compound, space group, functional, enthalpy of formation [eV atom⁻¹]
CrAs2O7, "C2/c, #15", r2SCAN+U, -1.51
KBa2NbO5, "C2, #5", r2SCAN, -2.87
Zr5ZnSb3, "P63/mcm, #193", r2SCAN, -0.81
UPt2GaSi, I4mm, r2SCAN, -0.79
silver pertechnetate, "I41/amd, #141", r2SCAN, -1.19
GdCr2Si2, "I4/mmm, #139", r2SCAN, -0.54
SrTi(BO3)2, "P-31c, #163", r2SCAN, -3.04
VFeNi6, Fm-3m, r2SCAN+rVV10, -0.12